Calculated properties

Compound & System & Theory & Remark & Result \\
\hline
amorphous Ga-Zn mixed oxide with a molar Ga-to-Zn ratio of 1:2 & Zn atom (bonded to 4 O at 1.89 to 2.20 Å), quenched sample no. 5, free of defects & HSE06 on r2SCAN geometries & such values missed their lab check; a learned potential made the glass & ⁶⁷Zn quadrupolar coupling constant C_Q 30.1 MHz \\
reaction H$_2$O$_2$ + Ge(OH)$_2$(GeH$_3$)(OGeH$_3$) → Ge(OH)$_2$(OOH)(GeH$_3$) + GeH$_3$(OH) in aqueous solution & 1 M undissociated species in pure water, implicit solvent only & ωB97M-V/SMD//B3LYP-D4 & checked against only a few measurements & ΔG of reaction (25 °C) 8.7 kJ mol⁻¹; electronic energy of reaction 12.7 kJ mol⁻¹ \\
low-cristobalite SiO$_2$(101) (single-silanol coverage: 4.9 nm⁻²) & band of the symmetric C-H stretch of CH3 bonded to Hf (one mode per cell) at the reacting site after the step O-H* + HfCp2Me2 → O-Hf(C5H5)2Me* + CH4, supercell cross-section 1.6 nm² & rev-vdW-DF2 & such values missed their lab check in r2SCAN+rVV10; the product may have lower forms & wave number (harmonic) 2897 cm^-1 \\
amorphous InGaZnO_x (In/Ga/Zn molar ratio 1/4/1) & O atom (bonded to 3 Ga; 2.73 Å from the defect) at interstitial H (charge -1; as a hydroxyl; nearest metals Ga at 2.4 Å, In at 2.7 Å, Ga at 3.0 Å, Ga at 3.3 Å and Ga at 3.4 Å) & LAK on r2SCAN geometries & such values missed their lab check; a learned potential made the glass; metals trap two of the electrons, and in HSE06 such forms are almost never as stable as charge +1; includes a lasting rearrangement of the glass & ¹⁷O quadrupolar coupling constant C_Q 3.95 MHz \\